GeSbSe [P2221] by r2SCAN+D4 -> average volume per atom 29 Å³ per atom